Computed values

a collision-limit estimate on CCSD(T)//PBE0-D3(BJ) with Lindemann falloff gives the gas-phase reaction Mo(PhEt)2 → Mo(PhEt) + PhEt (PhEt: ethylbenzene) (remark: not checked against measurements) a decadic logarithm of the maximum rate coefficient in s⁻¹ at 300 °C in 100 Pa of N2 of -13.8. a collision-limit estimate on CCSD(T)//PBE0-D3(BJ) with Lindemann falloff gives the gas-phase reaction NbH3Cp2 → NbH3Cp + Cp (remark: not checked against measurements) a decadic logarithm of the maximum rate coefficient in s⁻¹ at 300 °C in 100 Pa of N2 of -21.9. a collision-limit estimate on ωB97M(2)//PBE0-D3(BJ) with Lindemann falloff predicts that the gas-phase reaction CH3C(O)CHCO → OCCHCO + CH3 (remark: not checked against measurements) has a decadic logarithm of the maximum rate coefficient in s⁻¹ at 300 °C in 100 Pa of N2 of -13.8. a collision-limit estimate on ωB97M(2)//PBE0-D3(BJ) with Lindemann falloff gives the gas-phase reaction Al(N(CH3)2)3 → Al(CH3NCH2)(N(CH3)2)2 + H (remark: not checked against measurements) a decadic logarithm of the maximum rate coefficient in s⁻¹ at 300 °C in 100 Pa of N2 of -16.5. a collision-limit estimate on CCSD(T)//PBE0-D3(BJ) with Lindemann falloff predicts that the gas-phase reaction Al(N(CH3)2)2F → Al(N(CH3)2)F + N(CH3)2 (remark: not checked against measurements) has a decadic logarithm of the maximum rate coefficient in s⁻¹ at 300 °C in 100 Pa of N2 of -15.2. a collision-limit estimate on CCSD(T)//PBE0-D3(BJ) with Lindemann falloff predicts that the gas-phase reaction Al(CH3CH(CH2)CH3)F2 → Al(CH3CH(CH2)CH3)F + F (remark: not checked against measurements) has a decadic logarithm of the maximum rate coefficient in s⁻¹ at 300 °C in 100 Pa of N2 of -43.0. a collision-limit estimate on CCSD(T)//PBE0-D3(BJ) with Lindemann falloff predicts that the gas-phase reaction WH2Cp2 → WHCp2 + H (remark: not checked against measurements) has a decadic logarithm of the maximum rate coefficient in s⁻¹ at 300 °C in 100 Pa of N2 of -11.4. a collision-limit estimate on CCSD(T)//PBE0-D3(BJ) with Lindemann falloff gives the gas-phase reaction MoF4 → MoF3 + F (remark: not checked against measurements) a decadic logarithm of the maximum rate coefficient in s⁻¹ at 300 °C in 100 Pa of N2 of -22.4.